Calculated properties

Crystal  Symmetry  Case  Method  Remark  Result
cubic Y2O3  Ia-3  Ge on Y's site next to Ge on Y's site, charge +2, on the Y site with 6 O at 2.25 to 2.33 Å  r²SCAN  such values missed their lab check  initial-state chemical shift of the oxygen 1s binding energy for one atom 1.4 Å from the centre of the defect, referenced to the perfect lattice 1.07 eV; initial-state chemical shift of the oxygen 1s binding energy for one atom 1.5 Å from the centre of the defect, referenced to the perfect lattice 1.11 eV; initial-state chemical shift of the oxygen 1s binding energy for one atom 2.5 Å from the centre of the defect, referenced to the perfect lattice 1.46 eV; initial-state chemical shift of the oxygen 1s binding energy for one atom 2.6 Å from the centre of the defect, referenced to the perfect lattice 1.49 eV; ΔE_B(O 1s) relative to the perfect crystal (initial state, mean of 2 atoms 2.7 Å from the defect centre) 1.46 eV; initial-state chemical shift of the oxygen 1s binding energy for one atom 3.4 Å from the centre of the defect, referenced to the perfect lattice -0.01 eV
lithium niobate  R3c  LiNbO3-type phase, biaxial tension in (11-20), ε_xx = ε_yy, σ_zz = 0, z normal to the plane  r²SCAN  past the first instability in r2SCAN  strain energy at 8% biaxial strain 81.0 meV per atom; strain energy at 10% biaxial strain 115.6 meV per atom; strain energy at 12% biaxial strain 152.1 meV per atom; strain energy at 13.3% biaxial strain 175.8 meV per atom; strain energy at 14% biaxial strain 189.8 meV per atom; strain energy at 15% biaxial strain 208.6 meV per atom
substitutional B at the Σ5 (310)[001] symmetric tilt grain boundary in diamond-structure Si  -  substituting on the most open Si site, charge 0, one solute atom per 0.94 nm²  r²SCAN  not checked against measurements; a carrier is delocalized, so it depends on the cell's size  energy change on moving the solute from a substitutional site in bulk Si to the segregation site 0.28 eV
interstitial O in amorphous In-Ga-Zn oxide (In:Ga:Zn = 2:1:1)  -  at a site where it rests at charge 0 as a peroxide ion, with O bonded to Ga at 2.01 Å, In at 2.18 Å, and O bonded to In at 2.20 Å, In at 2.21 Å, In at 2.60 Å  r²SCAN  a learned potential made the glass; not checked against measurements, and a related check on crystals missed; a single hole may be bound too weakly; one site in one model; includes a lasting rearrangement of the glass  effective Hubbard correlation energy U of the defect -0.70 eV
Mn substituting for Si at the coincidence interface of C54 TiSi2(001) with two sheets of graphene  -  most stable site, one solute atom per 0.59 nm², matched at 1:4 surface cells, rotated by 0.1°, graphene strained by -2.8% and -3.4%, with a the shortest axis and c the longest  r2SCAN+rVV10  an idealized interface, with no sites tried inside the graphene  nearest Si neighbor distance of the Mn solute 2.39 angstrom; nearest Ti neighbor distance of the Mn solute 2.75 angstrom; Bader charge of solute Mn 0.25 e; Hirshfeld-partitioned magnetic moment of solute Mn 3.04 μB; V_Voronoi of the Mn solute 16.5 Å³
substitutional B on the Ru site in amorphous Ru46W28N26  -  arithmetic mean over sites  r²SCAN  not checked against measurements; a learned potential made the glass; some hops differ from the host atom's; only 1 site gave a value; sites were chosen for an easy hop of the host's atom  solute–vacancy binding energy for an adjacent Ru vacancy (positive = attraction) -0.03 eV
niobium carbide  Fm-3m  dissolved Mn, element-rich limits at μ_i = μ_i(pure element) or where a vacancy formation energy reaches zero, other compounds neglected  optB86b-vdW on r2SCAN geometries  the same calculation in r2SCAN missed its lab check; this route is in doubt  equilibrium E_a for Nb-vacancy-assisted diffusion from the ground-state site, Nb-rich 7.75 eV; Q (V_C mechanism, equilibrium, Nb-rich, from the most stable site) 4.74 eV; Q (V_Nb mechanism, equilibrium, C-rich, from the most stable site) 7.63 eV; equilibrium E_a for C-vacancy-assisted diffusion from the ground-state site, C-rich 5.12 eV
cobalt  P6_3/mmc  free-standing 0.79 nm thick (0001) film, thickness: 4 atomic layers, top-side adsorbate: ordered H at 9.6 atoms/nm², temperature: 300 K, transport direction: [1-100]  r2SCAN on rescaled PBEsol geometries  not checked against measurements; for the clean film: a lower magnetic state may have been missed  G_bal/G_bal,clean along the same crystal direction 0.887
In dangling bond (backed by two P and one O) with added OH near the interface of Al2O3 on In-terminated InP(001)  -  within InP at 0.3 Å from interface 2, formed by Al2O3 and the lower InP(001) surface ending in a cation plane  HSE  one site in one model; shallow levels aren't counted; a lower structure may be missing; the passivant also bonds to other atoms  charge state stable throughout the band gap of InP 0.00 e
trimethylsilylated α-cristobalite SiO2(101) (2.4 OSiMe3/nm², 2.4 OH/nm²)  -  C atom (in a molecule with no bond to the surface; bonded to 2 H, O and C; one of 3 alike) of intact adsorbed (3-aminopropyl)triethoxysilane, adsorbed at a surface density of 0.61 × 10¹⁴ per cm²  r2SCAN on r2SCAN+rVV10 geometries  one of several forms of this termination  ground-state q_Bader(C) 0.58 e; Bader charge of C with the core hole (hole charge included) -0.55 e; Bader electron gain ΔN of the adsorbate in response to core ionization (overestimates the transferred charge) 0.05; range (max − min) of C 1s shifts over like atoms in the initial-state approximation 0.19 eV
Ru(C2H5)Cp(CO)2 adsorbed on Ru(10-15) precovered with 8.9 O per nm²  -  slab area 1.69 × 10⁻¹⁴ cm² per cell  r2SCAN+rVV10//rev-vdW-DF2  the same calculation in rev-vdW-DF2 missed its lab check on clean surfaces; the layer rearranges into a higher form than its reference, and a lower one may exist; the layer has a lower arrangement that the search missed; the search may have missed a lower arrangement of the layer; it binds differently on the clean surface  change in adsorption energy relative to the clean surface (positive = weaker binding) 1.89 eV
Si vacancy near the interface of nitrided SiO2 on Si(110)  -  in Si, 8.4 Å from interface 1, site coordinated by 4 Si, E_F at the Si VBM, chemical potential referenced to Si  r²SCAN  one site in one model; not checked against measurements  formation energy of the defect with charge q = +2 4.22 eV; formation energy of the defect with charge q = +1 3.99 eV; formation energy of the defect with charge q = 0 3.98 eV; formation energy of the defect with charge q = -1 4.48 eV; formation energy of the defect with charge q = -2 5.14 eV
Si–C scission (cluster: Si(OH)3-CH3, model for: low-k OSG, etchant: aq. HF2⁻)  -  extra explicit waters: 4, etchant: 1 M, mechanism: associative  LC-ωPBE-D3(BJ)/SMD//B3LYP-D4  this method missed its lab check; the change with temperature is unreliable  decadic logarithm of the Eyring–Polanyi rate per bond in s⁻¹ at 80 °C with etchant at 1 mol dm⁻³ -12.9
unsupported (001) nanosheet comprising 6 cationic layers of orthorhombic Pca21-Hf0.5Zr0.5O2  -  slab with 3 H2O taken up per side in a 26 Å² cell, c as the polar axis, Hf planes alternating with Zr planes, positive/negative faces defined as cut  PBEsol on r2SCAN+rVV10 geometries  not checked against measurements; the film left that phase as it relaxed, and what it became depends on the search  surface excess energy per unit area relative to the parent crystal and gaseous H2O at 0 K, averaged over both sides -0.613 J/m^2; ΔE vs. bulk m-phase (P21/c) and free H2O at 0 K -112.9 meV per cation
β-Si3N4(0001) with 6.0 NH2 and 6.0 NH per nm²  -  reaction N-Zr(NEtMe)3* + N2H4 → N-Zr(NEtMe)2(NHNH2)* + HNEtMe (co-reactant's ligand exchange; following N-H* + Zr(NEtMe)4 → N-Zr(NEtMe)3* + HNEtMe; the grafted Zr is bonded to one NH and one NH2 of the surface), 1.50 nm² cell  r2SCAN+rVV10  -  TS bond length of the new H-N bond 1.26 angstrom; TS bond length of the new Zr-N bond 2.40 angstrom; TS bond length of the scissile N-H bond 1.32 angstrom; TS bond length of the scissile Zr-N bond 2.37 angstrom; lower bound on the magnitude of the unstable-mode frequency at the transition state 1013 1/cm
Si0.5Ge0.5(100)-p(2×2) (clean, asymmetric-dimer model)  -  Cl atom (bonded to Si; Cl-Si 2.20 Å) of intact adsorbed Si2Cl6, adsorbed at a surface density of 0.82 × 10¹⁴ per cm²  HSE06 ΔSCF on r2SCAN+rVV10 geometries  its lab check passed, but had no case like this; one random arrangement of the alloy; at best metastable, as a reacted form is lower  Cl 2p3/2 core-level binding energy (CLBE, from the surface's pre-adsorption vacuum level, aligned to one measured peak) 203.11 eV